Computed values

amorphous In-Ga-Zn-O (In:Ga:Zn = 2:1:2), O atom (bonded to 3 In; 3.40 Å from the defect) at an O vacancy (charge +2; the missing O was bonded to 2 In, 1 Ga and 1 Zn; nearest metals Zn at 2.0 Å, Ga at 2.4 Å, In at 2.4 Å, In at 2.4 Å and Zn at 3.2 Å)
functional: DFT (r2SCAN)
remark: such values missed their lab check; a learned potential made the glass; includes a lasting rearrangement of the glass
electric quadrupole coupling constant C_Q of the O-17 nucleus: 4.91 MHz
electric-field-gradient (EFG) asymmetry η: 0.47

combined attack of HF and H₃O⁺ on a Si(OSiH₃)₂(OCH₃)-OSiH₃ cluster representing SiO₂ with Si–O bond rupture in aqueous medium, associative reaction path, 1 M etchant as a preformed complex, 3 added explicit waters
functional: ωB97M-V/SMD//B3LYP-D4
remark: this method missed its lab check; the change with temperature is unreliable
Δ‡G at 80 °C (greatest increase from the reactants or any preceding local minimum): 73.1 kJ/mol
log10 of the per-bond transition state theory rate in s⁻¹ at 80 °C with 1 M preformed etchant complex: 2.1

Mo(cyclo[CCHCHCHCH])(CO)₂(NO) surface species on (321)-oriented molybdenum
functional: rev-vdW-DF2
maximum C-O bond length within the adsorbate: 1.32 Å
Mo-O bond length of the adsorbed species: 2.18 Å
Mo-N bond length of the adsorbed species: 2.11 Å
N-O bond length of the adsorbed species: 1.37 Å

ligand-exchange pathway from Ga(CH₃)₃ + SiH₂Cl₂ to GaH(CH₃)₂ + SiHCl₂CH₃ in the gas phase
functional: ωB97M-V//ωB97X-D3(BJ)
Eckart tunneling correction factor for the highest transition state at 100 °C: 1
Eckart tunneling correction factor for the highest transition state at 200 °C: 1
Eckart tunneling correction factor for the highest transition state at 300 °C: 1
Eckart tunneling correction factor for the highest transition state at 400 °C: 1

β-Si₃N₄(0001) (6.0 NH₂/nm², 6.0 NH/nm²), Br atom (bonded to Hf; accepting 2 H bonds from N; one of 4 alike) of intact adsorbed HfBr4, θ = 0.67 nm⁻²
functional: PBEsol ΔSCF on r2SCAN+rVV10 geometries
remark: not checked against measurements
Br 3d5/2 core-level shift (CLS) from the line of Br bound to Hf in gas-phase HfBr₄: -3.06 eV

reaction [In(H₂O)₆]³⁺ + C₇H₅O₂⁻ ⇌ [In(C₇H₅O₂)(H₂O)₅]²⁺ + H₂O in aqueous solution, ligand, in any protonation state: benzoate
functional: PBE0-D3(BJ)/SMD//B3LYP-D4 with 12 explicit outer waters
remark: the same calculation in ωB97M-V/SMD missed its lab check; the method's mean absolute error on like measurements is 2.2 log units
log10 of the complex formation constant at 25 °C: 4.2

BN* on Si-terminated t-MoSi₂(112)
functional: RPBE//rev-vdW-DF2
remark: the same calculation in rev-vdW-DF2 missed its lab check
E_f [BH₃(g)/NH₃(g)/H₂(g) reference]: 0.00 eV

amorphous Al2O3 with 7.2 F per nm², reaction Al(NH3)* + 3 F* → Al vacancy + AlF3(NH3)(g) at a top Al atom (originally bonded to 2 O and 2 F), 1.11 nm² cell
functional: HSE06-D3(BJ)//r2SCAN+rVV10
remark: not checked against measurements; a state may be metastable; one patch of a glass that a learned potential made; the surface is metastable, as it has a lower form
energy to desorb the etch product: 2.64 eV